With DFT-r2SCAN, we obtain for CaYNi2 (P4/mmm) a density of states within about 0.2 eV of the Fermi level of 0.555 states/eV per atom and a mean Fermi velocity of 5.010 10⁵ m/s. With DFT (LDA), we obtain for GaSeI (C2/m) a lowest optical phonon at the zone centre (negative if imaginary) of 29.77 cm⁻¹. With MACE-MPA-0 (machine-learned potential), we obtain for Ga2PSb (R3m) (+2.4% biaxial strain in the (0001) plane) a lowest optical phonon at the zone centre (negative if imaginary) of 38.88 cm⁻¹. Calculations on CaIrO3-type MgGeO3 (+0.75% strain applied along the [010] axis) with DFT-r2SCAN yield a lowest optical phonon at the zone centre (negative if imaginary) of 127.1 cm⁻¹, a mean electronic relative permittivity of 3.650 and a long-wavelength refractive index (mean over directions) of 1.911. Experiment gives unstrained MgGeO3 (phase not stated) a refractive index of 1.759 (at 589 nm, greatest principal value).